Simulation summary

| compound | symmetry | functional | result |
|---|---|---|---|
| Ir₃Co₄ | R3̄m, no. 166 | DFT (r2SCAN) | rigidity modulus 145 GPa; E 366 GPa |
| Pt₇Co | Fm3̄m, no. 225 | DFT (r2SCAN) | maximum local moment m_max 2.37 μ_B; saturation magnetic polarisation J_s 0.46 T; abs((N_↑ − N_↓)/(N_↑ + N_↓)) at E_F 16 %; energy gain of the FM state over the most stable alternative spin configuration 45 meV per magnetic atom |